At the r²SCAN level, CaLuO(BO3) (Pnma) shows a formation energy from the elements of -3.37 eV/atom. At the r2SCAN+rVV10 level, BiPdBa (P6₃/mmc, no. 194) shows a formation energy from the elements of -0.84 eV/atom. According to r²SCAN, iridium-193 Mössbauer spectra of IrBi₂AgO₆ (R3, no. 146) has an Ir isomer shift relative to Ir metal of -0.75 mm/s. At the r²SCAN level, ZnNi₄La (P6̄m2, no. 187) shows an unscreened Drude ħω_p of 3.26 eV, a lowest principal unscreened plasma frequency of 2.89 eV, a lowest plasmon frequency of 8.94 eV, a LSPR quality factor −ε′/ε″ (λ = 633 nm) of 0.27, a solar absorptance at zero transmittance of 39 % and a visible light transmittance of a 10 nm film of 23 %. According to r2SCAN+U shifted to the HSE06 gap, MoTaO₄ (I4₁md, no. 109) has a real part of the refractive index at 589 nm with the electric field perpendicular to c of 2.47 and a RI at 589 nm (along c) of 3.98. At the r²SCAN level, Sc2HfCo5B2 (P4/mbm) shows a ħω_p of 2.50 eV, a root-mean-square Fermi velocity of 3.70 ×10⁵ m/s, an electrical resistivity times electron MFP of 31.5 ×10⁻¹⁶ Ω m², a minimum plasma energy ħω_p of 1.40 eV, a plasma frequency along the direction where it is highest of 3.86 eV and a best-axis ρλ of 14.4 ×10⁻¹⁶ Ω m². According to r2SCAN+rVV10 shifted to the HSE06 gap, Al₃Ba₃P₅ (R3̄c, no. 167) has a real part of the refractive index at 589 nm with the electric field perpendicular to c of 3.12 and a RI at 589 nm (along c) of 3.08. According to r²SCAN, AlNi₄La₂Ge₃ (P4̄m2, no. 115) has an average net Bader charge per La atom of 1.52 e, an average net Bader charge per Ni atom of -0.74 e, an average net Bader charge per Al atom of 1.35 e and an average net Bader charge per Ge atom of -0.48 e. According to r²SCAN, Mn3Co2RhAs3 (Amm2) has an EFG Vzz (Co) of 0.58 ×10²¹ V/m², an EFG asymmetry parameter η at the Co site of 0.66, an absolute value of the nuclear quadrupole coupling constant of cobalt of 5.91 MHz, a maximum cobalt nuclear quadrupole resonance (NQR) frequency of 1.21 MHz, an EFG Vzz (Rh) of 1.46 ×10²¹ V/m² and an EFG asymmetry parameter η at the Rh site of 0.34. Experiment gives PtS2 (P-3m1) a band gap of 0.95 eV (layer-type structure). At the HSE level, PtS2 (Pnma) shows a calculated electronic band gap of 1.11 eV. At the r²SCAN level, AgNi₂La₂ (P4/mbm, no. 127) shows a mean atoms-in-molecules (AIM) basin volume for La of 22.3 Å3, a mean atoms-in-molecules (AIM) basin volume for Ni of 19.0 Å3 and a mean atoms-in-molecules (AIM) basin volume for Ag of 25.9 Å3. According to r2SCAN+rVV10, UBi₂Rb₃Te₆ (C2/m, no. 12) has a magnetic moment per atom of 0.00 μB per atom.